Computed values

With DFT-HSE06, we obtain for Na₂LiRh₃S₆ [No. 148] an enthalpy of formation of -0.99 eV per atom.

Calculations on the (001) face of Ti₆AuGa₅ [No. 71] (slab thickness = 11.8 Å) with DFT-r2SCAN yield a surface energy σ of 1.63 J m-2.

With DFT-r2SCAN, we obtain for a V_Te⁰ center (site 1 of 2) in SrGa₂Te₄ [No. 66] (supercell of 28 atoms) an average outward displacement of the defect's nearest neighbors of 0.048 angstrom and a maximum host-atom displacement of 0.859 angstrom.

With DFT-HSE06, we obtain for the (100) face of Ag₂Cu₇ [No. 12] (slab thickness = 5.2 Å) a theoretical band gap of 0.00 eV.

Calculations on a V_In⁰ center (next to 3 As and 1 Sb) in In₄Al₃As₄Sb₃ [No. 8] (vs. pure elements, 42 atoms/cell) with DFT-PBEsol (remark: doubtful: it relaxed to a cell whose proportions differ from the given one's by over 8%) yield a defect formation enthalpy ΔHf of 1.43 eV.

With DFT-r2SCAN, we obtain for the (112̄0) face of SrAuAs [No. 194] (slab thickness = 4.5 Å) a theoretical band gap of 0.91 eV.

With DFT-r2SCAN, we obtain for a neutral Ge vacancy (site 5 of 9) in Ge9Si7 [R3m] (48-atom cell, Ge-rich) (remark: doubtful) a defect formation enthalpy ΔHf of 2.73 eV.

Calculations on Hf₅Ga₂Sb [No. 69] with DFT-r2SCAN yield a D(E) averaged from about 0.4 eV below to about 0.4 eV above EF of 0.917 states/eV per atom.

Calculations on a Bi_Te⁰ center (site 2 of 2) in Sc₈Bi₃AsTe₄ [No. 166] (vs. pure elements, 32 atoms/cell) with MACE-MPA-0 (machine-learned potential) yield a defect formation enthalpy ΔHf of 0.97 eV.

Calculations on the (101) face of ThFe₂Ge₂ [No. 139] (slab thickness = 11.3 Å) with HSE03 yield a D(E) averaged from about 0.2 eV below to about 0.2 eV above EF of 0.350 states/eV per atom, a degree of spin polarisation around EF of 2.00 % and a largest local spin magnetic moment μ_spin of 2.912 μB.

Calculations on a neutral F vacancy (next to 1 Ge and 1 V) in Ge2VF8 [C2/m] (33-atom cell) with rVV10 yield a net μ_spin per cell of 4 μB and a largest local spin magnetic moment μ_spin of 1.097 μB.

With DFT-HSE06, we obtain for a V_O⁰ center in BaAu₂O₂ [No. 141] (supercell of 30 atoms) a theoretical widest band gap in the vicinity of the Fermi level of 2.383 eV and a theoretical occupied-unoccupied gap of 2.383 eV.